Q: What does PET-OMAD-S (machine-learned potential) give for Ca2MoO5 (C2, monoclinic)?
A: The V/N is 14.8 Å³/atom.